Calculated properties

| crystal | space group | system | functional | result |
|---|---|---|---|---|
| AlGa₃In₃P₇ | R3m | - | r2SCAN | lowest q = 0 optical phonon frequency ν_opt (minus sign if imaginary) 37.02 1/cm; average lattice thermal conductivity at room temperature 33.35 W/(m K); phonon thermal conductivity perpendicular to the c-axis at room temperature 38.25 W/(m K); lattice thermal conductivity in the c direction at room temperature 23.55 W/(m K); isotopically pure lattice thermal conductivity κ_pure at room temperature, averaged over x, y and z 33.98 W/(m K) |
| NiAs-type NbS | - | - | MACE-MPA-0 (machine-learned potential) | lowest q = 0 optical phonon frequency ν_opt (minus sign if imaginary) 126.3 1/cm |
| SrTe | P6₃/mmc | P = 3 GPa | r2SCAN | lowest q = 0 optical phonon frequency ν_opt (minus sign if imaginary) 90.04 1/cm |
| GaIn₂Y₂N₅ | R-3m | (10-10) biaxial strain, ε = -2.25% | PBEsol | lowest q = 0 optical phonon frequency ν_opt (minus sign if imaginary) 47.78 1/cm |
| Mg₂Hg₂Se₃Te | P-4m2 | (100) biaxial strain, ε = -1.6% | HSE06 | lowest q = 0 optical phonon frequency ν_opt (minus sign if imaginary) 17.60 1/cm |
| Ag₂ScNaCl₆ | R3 | (0001) biaxial strain, ε = +1.5% | r2SCAN | lowest q = 0 optical phonon frequency ν_opt (minus sign if imaginary) 31.81 1/cm; average high-frequency dielectric constant 3.401; isotropically averaged refractive index n(λ → ∞) 1.844; Δn (ne − no) -0.053 |
| B19 PtTi | - | under biaxial strain of +2% in the (001) plane, other dimensions fixed | r2SCAN | lowest q = 0 optical phonon frequency ν_opt (minus sign if imaginary) 63.58 1/cm |
| Mn₂GeSe₄ | I-42m | - | PBEsol | lowest q = 0 optical phonon frequency ν_opt (minus sign if imaginary) 47.03 1/cm |
| Al₃CoRe₂ | P4/mmm | - | PBEsol | lowest q = 0 optical phonon frequency ν_opt (minus sign if imaginary) 114.6 1/cm |
| AuPtPd₂ | P4/mmm | - | HSE06 | lowest q = 0 optical phonon frequency ν_opt (minus sign if imaginary) 76.01 1/cm |
| FeLuNO | P4/mmm | - | PET-OMat-S (machine-learned potential) | lowest q = 0 optical phonon frequency ν_opt (minus sign if imaginary) 126.5 1/cm |
| CsO₃Br | R3m | - | PBEsol | lowest q = 0 optical phonon frequency ν_opt (minus sign if imaginary) 72.29 1/cm |
| Re₃Ta | P4/nmm | - | PBEsol | lowest q = 0 optical phonon frequency ν_opt (minus sign if imaginary) 75.13 1/cm |
| ZrP₂O₆F₂ | P-3m1 | under biaxial strain of +3% in the (0001) plane, other dimensions fixed | r2SCAN+D3(BJ) | lowest q = 0 optical phonon frequency ν_opt (minus sign if imaginary) 72.94 1/cm |
| CdAg₂SiSeTe₃ | Cm | (100) biaxial strain, ε = -2.4% | PBEsol | lowest q = 0 optical phonon frequency ν_opt (minus sign if imaginary) 16.39 1/cm |
| CaAg2 | Imma | -3% biaxial strain in the (010) plane | MACE-MPA-0 (machine-learned potential) | lowest q = 0 optical phonon frequency ν_opt (minus sign if imaginary) 39.20 1/cm |